Relaxed structures from a DFT study of interstitial O near the interface of SiO2 on Si0.75Ge0.25(001) strained to Si

They can include metastable forms and reference structures, such as a clean host or a free molecule. Learned potentials proposed many of the starting structures, and made any amorphous part.

A periodic cell (Ge20H6O70Si113, charge +1, net moment 1 μB), relaxed in r2SCAN:
209
Lattice="10.8886 0 0 0 10.8886 0 0.5327 0.1803 30.2467" pbc="T T T"
O 2.789 8.228 0.144
O 8.312 2.736 0.237
Si 4.372 4.139 0.601
Si 1.629 7.13 0.563
Si 3.913 9.351 0.601
Si 1.249 1.303 0.67
Si 7.227 1.595 0.73
Si 7.41 7.408 0.715
Si 9.097 9.129 0.696
Si 9.427 3.809 0.811
Si 2.787 5.442 1.827
Si 2.797 0.078 1.939
Si 8.295 5.567 1.931
Si 0.044 8.233 1.922
Si 5.553 8.232 1.923
Si 5.655 2.805 2.026
Si 8.267 10.875 2.071
Si 10.922 2.635 2.159
Si 4.176 6.806 3.228
Si 4.186 1.443 3.287
Si 1.477 4.103 3.3
Si 6.972 4.204 3.347
Si 1.407 9.591 3.276
Si 9.672 6.838 3.352
Si 6.828 9.58 3.384
Si 9.586 1.308 3.489
Si 2.786 8.197 4.583
Si 2.854 2.793 4.698
Si 8.289 2.824 4.733
Ge 0.114 5.443 4.749
Ge 5.522 5.495 4.732
Si 8.272 8.218 4.702
Ge 5.473 0.065 4.751
Ge 0.089 10.839 4.828
Si 4.04 9.551 6.023
Ge 1.482 1.426 6.122
Ge 6.896 1.492 6.1
Si 4.178 4.119 6.131
Ge 1.512 6.864 6.117
Ge 6.923 6.889 6.149
Si 9.633 4.098 6.168
Si 9.58 9.497 6.19
Si 5.392 8.26 7.393
Si 8.26 0.106 7.466
Si 5.532 2.804 7.54
Si 2.866 5.478 7.542
Si 8.295 5.471 7.548
Si 2.808 10.907 7.512
Si 10.993 2.752 7.556
Si 10.988 8.169 7.554
Si 6.678 9.748 8.643
Si 4.15 1.428 8.843
Si 9.63 1.378 8.91
Si 1.552 4.045 8.884
Si 6.957 4.095 8.903
Si 9.773 6.691 8.921
Si 4.219 6.864 8.897
Si 1.485 9.522 8.885
O 7.498 8.611 9.444
Ge 5.472 0.094 10.257
Si 2.893 2.745 10.292
Si 8.309 2.752 10.308
Ge 0.204 5.329 10.32
Ge 5.607 5.471 10.307
Si 2.859 8.205 10.288
Ge 10.999 10.859 10.304
Si 8.536 7.902 10.46
Ge 1.565 1.343 11.692
Ge 6.914 1.398 11.701
Si 9.694 4.02 11.737
Si 4.26 4.068 11.698
Ge 1.564 6.772 11.701
Si 4.21 9.548 11.677
Si 9.688 9.452 11.727
Ge 7.042 6.711 11.834
Si 5.606 8.215 13.017
Si 8.243 10.796 13.001
Si 11.075 2.678 13.086
Si 2.956 5.413 13.102
Si 11.007 8.071 13.077
Si 5.574 2.765 13.18
Si 8.385 5.329 13.206
Si 2.899 10.869 13.153
Si 9.629 1.25 14.274
Si 1.592 4.032 14.434
Si 4.314 6.868 14.399
Si 1.486 9.397 14.369
Si 9.692 6.763 14.546
Si 6.917 9.504 14.458
Si 4.221 1.397 14.57
Si 7.008 4.062 14.585
Si 10.931 10.718 15.613
Si 8.423 2.596 15.766
Si 2.861 8.128 15.754
Si 8.31 8.191 15.834
Ge 11.14 5.385 15.864
Ge 5.811 5.72 15.876
Ge 5.62 10.905 15.929
Si 3.065 2.946 15.969
O 1.094 0.891 16.287
Si 10.12 3.595 17.027
Si 4.249 4.572 17.112
Si 4 9.606 17.12
Si 9.463 9.72 17.134
Si 7.344 1.119 17.209
Si 1.862 6.545 17.178
Si 0.85 1.978 17.468
O 2.363 2.585 17.465
Ge 6.976 7.161 17.533
O 3.07 5.567 17.692
O 8.399 10.848 17.698
H 3.059 10.53 17.811
O 5.07 3.934 18.359
H 9.69 3.963 18.387
O 10.047 8.929 18.442
O 6.851 1.973 18.506
O 1.151 7.179 18.494
Si 5.377 8.563 18.638
O 0.347 1.154 18.765
Si 6.365 3.381 19.144
O 7.589 4.454 19.169
O 9.628 6.391 19.224
Si 10.673 7.644 19.217
Si 8.046 6.007 19.408
O 5.971 9.856 19.476
O 4.77 7.535 19.768
Si 10.947 1.224 20.356
O 5.877 3.113 20.642
O 9.355 1.175 20.714
O 11.062 8.127 20.707
O 0.696 2.609 20.854
O 4.663 0.8 21.022
O 7.756 6.33 20.982
Si 5.657 10.419 20.972
O 0.725 10.774 20.996
O 3.276 2.99 21.223
Si 4.566 7.679 21.377
Si 4.725 2.354 21.479
O 1.595 4.982 21.604
Si 10.95 9.443 21.646
O 7.055 10.908 21.591
O 3.037 7.288 21.72
Si 8.613 0.268 21.848
Si 1.793 3.362 21.765
O 4.945 9.206 21.787
O 9.369 9.724 21.886
O 5.517 6.671 22.195
Si 7.014 6.118 22.415
Si 2.327 6.084 22.537
O 6.995 4.561 22.877
O 5.199 2.543 23.018
O 0.795 9.175 23.051
O 8.754 1.004 23.273
O 1.52 2.834 23.264
O 3.474 5.258 23.327
O 7.687 6.99 23.602
O 1.336 6.688 23.655
Si 6.202 3.518 23.842
H 1.968 3.242 24.012
Si 0.659 8.049 24.199
O 10.011 7.732 24.488
Si 8.089 1.226 24.72
O 7.203 2.579 24.692
O 5.339 4.394 24.898
Si 3.914 5.143 24.866
Si 8.566 7.231 24.936
O 7.186 10.813 25.119
O 2.74 4.23 25.525
O 4.023 6.601 25.544
O 1.339 8.576 25.55
O 8.685 5.822 25.745
O 9.308 1.44 25.76
O 7.953 8.384 25.907
O 5.431 8.851 25.919
H 2.783 10.604 26.042
Si 6.876 9.576 26.126
O 0.738 2.722 26.357
Si 4.535 7.69 26.628
Si 2.13 9.445 26.657
Si 2.014 3.596 26.816
Si 10.145 2.26 26.859
O 9.343 3.628 27.218
Si 8.943 5.203 27.216
O 3.257 8.439 27.289
O 3.086 2.642 27.557
O 5.258 4.184 27.641
O 6.906 10.213 27.627
O 5.4 6.866 27.736
O 1.607 4.813 27.792
O 1.093 9.98 27.788
O 10.152 6.058 27.914
O 5.347 1.481 27.953
O 10.36 1.232 28.103
O 7.585 5.367 28.072
Si 4.536 2.85 28.227
Si 5.999 5.474 28.309
Si 6.135 0.266 28.688
Si 0.56 5.565 28.756
Si 11.005 10.793 28.782
O 9.874 9.78 29.371
O 1.363 6.774 29.476
H 7.647 7.352 29.531
O 5.086 10.232 29.517
O 7.202 0.971 29.676
O 4.378 3.145 29.82
O 10.91 4.499 29.841
H 2.28 2.417 29.905
O 5.724 5.404 29.918
O 0.912 0.344 30.122

A periodic cell (Ge20H6O70Si113), relaxed in r2SCAN:
209
Lattice="10.8886 0 0 0 10.8886 0 0.5327 0.1803 30.2467" pbc="T T T"
O 2.841 8.218 0.145
O 8.359 2.73 0.237
Si 4.425 4.136 0.626
Si 1.68 7.125 0.586
Si 3.968 9.334 0.619
Si 1.321 1.3 0.68
Si 7.278 1.59 0.749
Si 7.476 7.423 0.725
Si 9.168 9.135 0.729
Si 9.474 3.806 0.815
Si 2.842 5.441 1.839
Si 2.871 0.069 1.944
Si 8.351 5.573 1.915
Si 5.609 8.221 1.937
Si 5.712 2.793 2.038
Si 0.12 8.234 1.952
Si 0.096 2.64 2.143
Si 8.32 10.876 2.082
Si 4.257 1.417 3.318
Si 1.536 4.095 3.31
Si 7.024 4.227 3.332
Si 4.229 6.796 3.261
Si 1.516 9.583 3.312
Si 9.719 6.835 3.356
Si 6.88 9.574 3.396
Si 9.655 1.316 3.48
Si 2.901 8.205 4.649
Si 2.918 2.779 4.696
Si 8.371 2.865 4.673
Ge 0.174 5.451 4.738
Ge 5.56 5.461 4.742
Si 8.315 8.209 4.703
Ge 5.556 0.044 4.795
Ge 0.18 10.86 4.796
Ge 7.006 1.541 6.042
Ge 1.567 1.416 6.136
Ge 1.562 6.859 6.131
Si 9.677 9.502 6.133
Si 4.225 4.075 6.167
Si 9.701 4.1 6.155
Ge 6.964 6.855 6.15
Si 4.187 9.515 6.151
Si 8.521 0.262 7.33
Si 5.59 2.727 7.545
Si 0.215 2.801 7.523
Si 2.88 5.444 7.537
Si 8.313 5.428 7.515
Si 5.485 8.119 7.542
Si 11.005 8.163 7.535
Si 2.855 10.871 7.534
O 7.431 10.515 8.344
Si 4.212 1.343 8.882
Si 9.765 1.474 8.876
Si 1.551 4.093 8.903
Si 6.959 4.076 8.897
Si 4.173 6.786 8.937
Si 9.643 6.789 8.885
Si 1.483 9.51 8.893
Si 6.664 9.331 9.135
Si 2.888 2.712 10.267
Si 8.298 2.712 10.268
Ge 5.561 5.401 10.304
Ge 10.983 5.379 10.273
Si 8.261 8.075 10.292
Si 2.817 8.169 10.298
Ge 10.981 10.853 10.28
Ge 5.368 10.833 10.416
Si 9.567 9.462 11.641
Ge 1.517 1.348 11.687
Ge 6.87 1.368 11.685
Si 4.206 4.034 11.709
Si 9.626 4.031 11.709
Ge 1.48 6.761 11.69
Ge 6.94 6.765 11.763
Si 4.042 9.512 11.807
Si 10.905 8.087 13.012
Si 5.521 8.2 13.042
Si 8.199 10.8 12.996
Si 11.017 2.695 13.054
Si 2.891 5.403 13.08
Si 8.31 5.376 13.138
Si 5.529 2.744 13.166
Si 2.772 10.884 13.214
Si 9.581 1.262 14.261
Si 1.532 4.032 14.421
Si 4.24 6.845 14.408
Si 1.355 9.393 14.369
Si 6.857 9.506 14.447
Si 6.949 4.087 14.541
Si 9.622 6.776 14.51
Si 4.162 1.396 14.576
Si 10.849 10.732 15.623
Si 8.355 2.613 15.729
Si 2.777 8.13 15.726
Ge 11.071 5.392 15.832
Si 8.257 8.201 15.818
Ge 5.75 5.707 15.875
Ge 5.553 10.896 15.924
Si 3.01 2.957 15.957
O 1.045 0.871 16.303
Si 10.057 3.597 16.997
Si 4.184 4.579 17.115
Si 1.792 6.551 17.149
Si 3.932 9.59 17.113
Si 9.384 9.738 17.133
Si 7.27 1.134 17.182
Si 0.794 1.987 17.452
O 2.304 2.598 17.455
Ge 6.922 7.166 17.512
O 3.001 5.579 17.681
O 8.32 10.868 17.697
H 3.001 10.514 17.819
O 4.984 3.954 18.387
H 9.629 3.963 18.36
O 6.775 1.995 18.478
O 1.086 7.202 18.462
O 9.967 8.949 18.45
Si 5.327 8.557 18.626
O 11.194 1.189 18.772
Si 6.299 3.395 19.133
O 7.525 4.466 19.157
O 9.578 6.396 19.204
Si 10.613 7.656 19.195
Si 7.993 6.017 19.388
O 5.918 9.854 19.468
O 4.755 7.522 19.775
Si 10.918 1.226 20.36
O 5.844 3.112 20.642
O 9.327 1.169 20.718
O 11.021 8.122 20.689
O 0.669 2.597 20.897
O 4.645 0.792 21.043
O 7.731 6.332 20.973
Si 5.633 10.408 20.97
O 0.699 10.767 20.978
O 3.254 2.971 21.264
Si 4.556 7.668 21.382
Si 4.711 2.346 21.496
O 1.579 4.968 21.632
Si 10.932 9.434 21.633
O 7.038 10.885 21.586
O 3.027 7.272 21.724
Si 1.771 3.348 21.8
O 4.926 9.196 21.792
Si 8.592 0.258 21.852
O 9.356 9.72 21.902
O 5.511 6.671 22.212
Si 7.011 6.115 22.414
Si 2.324 6.073 22.551
O 6.998 4.555 22.872
O 5.21 2.533 23.028
O 0.803 9.163 23.023
O 8.738 1.003 23.271
O 1.499 2.834 23.305
O 3.477 5.25 23.335
O 7.7 6.978 23.6
O 1.341 6.685 23.671
Si 6.213 3.513 23.846
H 1.958 3.244 24.046
Si 0.669 8.058 24.192
O 10.018 7.751 24.476
Si 8.105 1.23 24.732
O 7.216 2.582 24.702
O 5.354 4.394 24.898
Si 3.93 5.143 24.872
Si 8.583 7.228 24.932
O 7.209 10.815 25.138
O 2.76 4.229 25.533
O 4.05 6.604 25.541
O 1.356 8.602 25.531
O 9.342 1.455 25.749
O 8.726 5.822 25.739
O 7.965 8.376 25.904
O 5.451 8.855 25.942
H 2.83 10.598 26.04
Si 6.899 9.574 26.144
O 0.774 2.722 26.386
Si 4.556 7.684 26.64
Si 2.155 9.449 26.652
Si 2.054 3.596 26.839
Si 10.173 2.261 26.869
O 9.368 3.631 27.215
Si 8.986 5.211 27.217
O 3.266 8.425 27.283
O 3.14 2.645 27.56
O 5.319 4.175 27.646
O 6.952 10.209 27.64
O 5.418 6.854 27.743
O 1.664 4.821 27.807
O 1.118 9.995 27.772
O 10.208 6.058 27.899
O 5.389 1.47 27.967
O 10.375 1.224 28.104
O 7.628 5.394 28.066
Si 4.589 2.847 28.242
Si 6.042 5.473 28.323
Si 6.181 0.259 28.71
Si 0.604 5.569 28.767
Si 11.046 10.799 28.793
O 9.933 9.779 29.394
O 1.397 6.774 29.498
H 7.712 7.388 29.537
O 5.138 10.213 29.525
O 7.249 0.968 29.688
O 4.431 3.15 29.828
O 10.94 4.486 29.822
H 2.366 2.404 29.914
O 5.78 5.398 29.928
O 0.978 0.359 30.108

A periodic cell (Ge20H6O70Si113, charge -2), relaxed in r2SCAN:
209
Lattice="10.8886 0 0 0 10.8886 0 0.5327 0.1803 30.2467" pbc="T T T"
O 2.817 8.243 0.106
O 8.334 2.752 0.213
Si 4.399 4.146 0.645
Si 1.665 7.154 0.592
Si 3.936 9.355 0.628
Si 1.297 1.335 0.708
Si 9.133 9.138 0.733
Si 7.26 1.615 0.761
Si 9.442 3.812 0.845
Si 7.457 7.424 0.762
Si 2.808 5.452 1.833
Si 0.076 8.244 1.942
Si 5.574 8.244 1.932
Si 2.834 0.082 1.951
Si 5.69 2.818 2.048
Si 8.332 5.565 1.955
Si 8.29 10.882 2.077
Si 0.044 2.636 2.173
Si 4.194 6.824 3.239
Si 4.211 1.458 3.302
Si 1.504 4.103 3.304
Si 1.45 9.598 3.296
Si 7.007 4.21 3.383
Si 9.702 6.851 3.367
Si 6.855 9.585 3.393
Si 9.594 1.317 3.513
Si 2.82 8.204 4.572
Si 2.877 2.804 4.686
Si 8.304 2.817 4.745
Ge 5.528 5.495 4.73
Si 8.3 8.225 4.677
Ge 5.485 0.054 4.752
Ge 0.126 5.431 4.751
Ge 0.107 10.845 4.821
Si 4.052 9.55 6.042
Ge 1.5 1.445 6.128
Ge 6.909 1.478 6.125
Si 4.184 4.124 6.14
Ge 1.537 6.872 6.117
Ge 6.944 6.907 6.144
Si 9.639 4.091 6.184
Si 9.596 9.499 6.18
Si 5.412 8.256 7.395
Si 8.283 0.067 7.469
Si 5.525 2.796 7.53
Si 10.991 2.751 7.55
Si 2.87 5.471 7.534
Si 8.288 5.458 7.525
Si 10.988 8.168 7.523
Si 2.806 10.9 7.501
Si 6.668 9.757 8.66
Si 4.11 1.454 8.835
Si 9.629 1.378 8.9
Si 1.525 4.073 8.877
Si 6.954 4.089 8.888
Si 9.722 6.738 8.882
Si 4.217 6.867 8.885
Si 1.482 9.517 8.865
O 7.339 8.695 9.681
Ge 5.436 0.129 10.23
Si 8.306 2.749 10.276
Si 2.848 2.755 10.279
Ge 5.583 5.445 10.283
Ge 11.044 5.366 10.289
Si 2.855 8.206 10.251
Ge 10.976 10.832 10.281
Si 8.504 7.899 10.471
Ge 1.54 1.33 11.681
Ge 6.912 1.402 11.689
Si 9.676 4.022 11.717
Si 4.233 4.053 11.69
Ge 1.555 6.782 11.683
Si 9.681 9.431 11.736
Si 4.199 9.549 11.653
Ge 7.024 6.673 11.833
Si 5.585 8.199 12.982
Si 8.231 10.777 12.979
Si 11.045 2.67 13.055
Si 2.933 5.396 13.075
Si 10.993 8.058 13.07
Si 2.883 10.847 13.127
Si 5.545 2.752 13.159
Si 8.367 5.3 13.197
Si 9.607 1.242 14.256
Si 1.568 4.019 14.406
Si 4.285 6.864 14.37
Si 1.467 9.387 14.357
Si 6.893 9.489 14.431
Si 4.192 1.388 14.545
Si 9.667 6.753 14.524
Si 6.98 4.042 14.571
Si 10.899 10.701 15.585
Si 8.392 2.575 15.746
Si 2.838 8.113 15.738
Ge 11.111 5.367 15.837
Ge 5.775 5.703 15.847
Si 8.285 8.178 15.805
Si 3.037 2.934 15.932
Ge 5.59 10.889 15.903
O 1.067 0.843 16.312
Si 10.091 3.578 17.003
Si 4.218 4.559 17.081
Si 1.834 6.523 17.148
Si 3.979 9.587 17.111
Si 9.429 9.707 17.101
Si 7.314 1.099 17.185
Si 0.827 1.974 17.441
O 2.34 2.577 17.447
Ge 6.946 7.145 17.504
O 3.041 5.548 17.689
O 8.369 10.83 17.698
H 3.049 10.498 17.836
O 5.036 3.919 18.344
H 9.675 3.93 18.375
O 10.019 8.921 18.428
O 6.827 1.955 18.499
O 1.128 7.158 18.48
Si 5.363 8.543 18.617
O 0.348 1.188 18.782
Si 6.336 3.368 19.113
O 7.559 4.442 19.175
O 9.602 6.379 19.22
Si 10.647 7.63 19.182
Si 8.012 6.004 19.379
O 5.964 9.828 19.485
O 4.761 7.524 19.775
Si 10.931 1.22 20.356
O 5.849 3.105 20.622
O 9.338 1.159 20.713
O 11.042 8.112 20.683
O 0.666 2.587 20.925
O 4.657 0.781 21.03
O 7.742 6.325 20.972
Si 5.65 10.397 20.968
O 0.706 10.761 20.986
O 3.257 2.958 21.249
Si 4.563 7.667 21.375
Si 4.72 2.338 21.473
O 1.592 4.961 21.633
Si 10.937 9.422 21.621
O 7.042 10.889 21.605
O 3.035 7.271 21.731
Si 8.603 0.25 21.847
Si 1.784 3.341 21.803
O 4.933 9.194 21.798
O 9.358 9.706 21.885
O 5.514 6.666 22.207
Si 7.016 6.114 22.406
Si 2.329 6.071 22.552
O 6.997 4.554 22.867
O 5.209 2.531 23.009
O 0.797 9.156 23.021
O 8.761 0.987 23.27
O 1.533 2.834 23.315
O 3.477 5.249 23.342
O 7.692 6.976 23.602
O 1.333 6.681 23.664
Si 6.209 3.508 23.833
H 1.976 3.26 24.056
Si 0.661 8.053 24.19
O 10.009 7.747 24.468
Si 8.112 1.225 24.724
O 7.218 2.573 24.676
O 5.347 4.379 24.891
Si 3.93 5.143 24.882
Si 8.573 7.23 24.937
O 7.213 10.814 25.132
O 2.752 4.246 25.546
O 4.064 6.61 25.531
O 1.347 8.594 25.528
O 9.344 1.464 25.738
O 8.716 5.827 25.742
O 7.961 8.386 25.903
O 5.449 8.863 25.937
H 2.816 10.59 26.021
Si 6.895 9.585 26.155
O 0.765 2.736 26.376
Si 4.556 7.691 26.64
Si 2.141 9.45 26.652
Si 10.168 2.269 26.87
Si 2.039 3.608 26.855
O 9.355 3.636 27.201
Si 8.975 5.215 27.226
O 3.258 8.427 27.268
O 3.125 2.652 27.562
O 5.291 4.19 27.639
O 6.936 10.23 27.641
O 5.418 6.863 27.736
O 1.634 4.825 27.818
O 1.101 10.005 27.754
O 5.375 1.483 27.948
O 10.195 6.063 27.897
O 10.367 1.228 28.09
O 7.607 5.387 28.056
Si 4.576 2.855 28.25
Si 6.024 5.476 28.334
Si 6.16 0.279 28.723
Si 0.584 5.581 28.794
Si 11.04 10.809 28.8
O 9.928 9.793 29.389
O 1.388 6.792 29.488
O 5.109 10.235 29.519
H 7.688 7.357 29.576
O 7.225 1.003 29.683
O 4.427 3.154 29.829
O 10.907 4.508 29.841
O 5.754 5.403 29.926
H 2.321 2.479 29.964
O 0.999 0.393 30.077

A periodic cell (Ge20H6O70Si113), relaxed in r2SCAN:
209
Lattice="10.8886 0 0 0 10.8886 0 0.5327 0.1803 30.2467" pbc="T T T"
O 2.793 8.225 0.138
O 8.311 2.737 0.23
Si 4.375 4.137 0.617
Si 1.635 7.127 0.575
Si 3.915 9.347 0.61
Si 1.258 1.308 0.686
Si 7.23 1.595 0.741
Si 7.419 7.41 0.726
Si 9.105 9.129 0.711
Si 9.426 3.807 0.819
Si 2.788 5.438 1.827
Si 2.803 0.073 1.942
Si 8.301 5.563 1.932
Si 0.053 8.229 1.925
Si 5.556 8.231 1.923
Si 5.662 2.804 2.029
Si 8.267 10.876 2.071
Si 10.918 2.633 2.162
Si 4.181 6.801 3.235
Si 4.189 1.442 3.293
Si 1.479 4.099 3.306
Si 1.413 9.588 3.287
Si 6.977 4.203 3.357
Si 9.677 6.835 3.357
Si 6.83 9.579 3.388
Si 9.588 1.302 3.499
Si 2.794 8.193 4.577
Si 2.858 2.791 4.695
Si 8.295 2.817 4.728
Ge 0.117 5.438 4.748
Ge 5.524 5.488 4.73
Si 8.275 8.216 4.695
Ge 5.477 0.061 4.751
Ge 0.094 10.838 4.826
Si 4.039 9.549 6.026
Ge 1.484 1.428 6.126
Ge 6.895 1.495 6.102
Si 4.177 4.117 6.137
Ge 1.515 6.865 6.117
Ge 6.923 6.891 6.147
Si 9.631 4.095 6.171
Si 9.58 9.497 6.19
Si 5.398 8.258 7.387
Si 8.261 0.102 7.458
Si 5.533 2.8 7.533
Si 10.994 2.75 7.548
Si 2.866 5.478 7.534
Si 8.292 5.469 7.537
Si 10.988 8.17 7.542
Si 2.807 10.905 7.504
Si 6.676 9.75 8.639
Si 4.149 1.426 8.841
Si 9.627 1.378 8.908
Si 1.548 4.048 8.882
Si 6.953 4.096 8.901
Si 9.767 6.694 8.911
Si 4.218 6.866 8.895
Si 1.481 9.524 8.883
O 7.495 8.619 9.449
Ge 5.471 0.091 10.25
Si 2.892 2.745 10.278
Si 8.309 2.753 10.294
Ge 0.198 5.331 10.308
Ge 5.604 5.47 10.294
Si 2.858 8.206 10.272
Ge 10.995 10.858 10.292
Si 8.537 7.902 10.452
Ge 1.56 1.346 11.683
Ge 6.914 1.4 11.694
Si 9.689 4.023 11.73
Si 4.255 4.07 11.691
Ge 1.558 6.777 11.69
Si 4.205 9.548 11.672
Si 9.685 9.454 11.722
Ge 7.037 6.713 11.824
Si 5.604 8.215 13.002
Si 8.241 10.798 12.992
Si 11.072 2.68 13.07
Si 2.951 5.416 13.086
Si 11.006 8.072 13.065
Si 2.895 10.87 13.139
Si 5.57 2.766 13.165
Si 8.381 5.33 13.192
Si 9.627 1.254 14.266
Si 1.584 4.039 14.422
Si 4.308 6.873 14.386
Si 1.476 9.403 14.36
Si 6.91 9.508 14.447
Si 9.685 6.767 14.533
Si 4.214 1.401 14.56
Si 7.001 4.066 14.572
Si 10.924 10.721 15.604
Si 2.854 8.132 15.74
Si 8.414 2.6 15.751
Ge 11.132 5.389 15.85
Si 8.304 8.195 15.82
Ge 5.802 5.72 15.862
Ge 5.612 10.908 15.917
Si 3.057 2.951 15.952
O 1.091 0.881 16.296
Si 10.112 3.597 17.013
Si 4.24 4.576 17.097
Si 3.995 9.605 17.112
Si 9.452 9.724 17.12
Si 7.336 1.122 17.194
Si 1.854 6.548 17.16
Si 0.844 1.984 17.456
O 2.356 2.593 17.454
Ge 6.967 7.162 17.518
O 3.062 5.571 17.684
O 8.392 10.852 17.692
H 3.058 10.526 17.814
O 5.057 3.938 18.351
H 9.685 3.962 18.375
O 10.036 8.934 18.435
O 6.842 1.975 18.496
O 1.144 7.182 18.481
Si 5.372 8.561 18.626
O 0.348 1.175 18.769
Si 6.355 3.384 19.129
O 7.579 4.456 19.165
O 9.621 6.393 19.216
Si 10.665 7.646 19.199
Si 8.036 6.012 19.394
O 5.967 9.851 19.474
O 4.769 7.534 19.765
Si 10.94 1.226 20.355
O 5.869 3.113 20.63
O 9.347 1.171 20.711
O 11.057 8.124 20.694
O 0.684 2.603 20.881
O 4.66 0.797 21.02
O 7.754 6.332 20.974
Si 5.652 10.415 20.967
O 0.717 10.771 20.989
O 3.27 2.985 21.223
Si 4.565 7.676 21.371
Si 4.723 2.353 21.471
O 1.591 4.974 21.619
Si 10.944 9.437 21.634
O 7.048 10.902 21.593
O 3.037 7.28 21.718
Si 8.607 0.261 21.844
Si 1.792 3.355 21.777
O 4.936 9.205 21.785
O 9.362 9.717 21.878
O 5.519 6.674 22.194
Si 7.017 6.12 22.408
Si 2.329 6.081 22.542
O 6.995 4.561 22.869
O 5.2 2.544 23.01
O 0.79 9.169 23.038
O 8.755 0.993 23.27
O 1.535 2.827 23.28
O 3.477 5.254 23.331
O 7.694 6.986 23.598
O 1.341 6.69 23.659
Si 6.204 3.517 23.835
H 1.984 3.24 24.025
Si 0.66 8.053 24.196
O 10.013 7.732 24.487
Si 8.093 1.223 24.718
O 7.207 2.577 24.68
O 5.344 4.391 24.894
Si 3.92 5.141 24.871
Si 8.568 7.23 24.936
O 7.189 10.814 25.122
O 2.746 4.229 25.53
O 4.032 6.602 25.541
O 1.343 8.591 25.538
O 8.688 5.823 25.746
O 9.317 1.445 25.75
O 7.953 8.386 25.901
O 5.433 8.851 25.923
H 2.795 10.605 26.048
Si 6.877 9.578 26.134
O 0.743 2.724 26.361
Si 4.538 7.688 26.632
Si 2.132 9.448 26.659
Si 2.019 3.596 26.826
Si 10.149 2.26 26.861
O 9.342 3.627 27.21
Si 8.948 5.204 27.219
O 3.254 8.433 27.283
O 3.092 2.642 27.56
O 5.262 4.182 27.639
O 6.91 10.215 27.63
O 5.403 6.862 27.736
O 1.611 4.816 27.794
O 1.09 9.983 27.78
O 10.16 6.054 27.91
O 5.35 1.477 27.95
O 10.357 1.226 28.096
O 7.586 5.367 28.067
Si 4.544 2.847 28.235
Si 6.001 5.471 28.317
Si 6.137 0.265 28.699
Si 0.563 5.564 28.767
Si 11.01 10.794 28.789
O 9.884 9.78 29.379
O 1.365 6.772 29.482
H 7.659 7.357 29.539
O 5.087 10.227 29.517
O 7.203 0.975 29.678
O 4.39 3.143 29.823
O 10.907 4.489 29.836
H 2.294 2.428 29.929
O 5.726 5.401 29.92
O 0.931 0.356 30.109
